{"formula": "YSc₂Pd₃", "sg": "No. 123", "xc": "DFT (r2SCAN)", "r2SCAN square-wire resistivity ρ (w = 8 nm, T = 300 K, any SOC correction included) [μΩ cm]": 17.8, "τ_Drude (300 K, r2SCAN, SOC-corrected where applicable) [fs]": 10.2, "phonon-limited resistivity at 77 K from the Ziman formula (r2SCAN, including any spin-orbit correction) [μΩ cm]": 2.73, "plasma frequency ωp (r²SCAN, with any spin-orbit correction) [eV]": 5.99, "phonon-limited TCR at room temperature (r2SCAN, including any SOC correction) [% per K]": 0.347, "maximum-to-minimum directional resistivity ratio from r2SCAN with any spin-orbit coupling correction": 1.32}
{"formula": "Fe3Co3Ga2B", "sg": "P-62m", "xc": "DFT (r2SCAN)", "volumetric mass density [g/cm3]": 8.10, "energy relative to competing phases [meV per atom]": 102, "cohesive energy (E_coh) [eV atom⁻¹]": 4.59, "N(EF) [per eV per atom]": 0.51}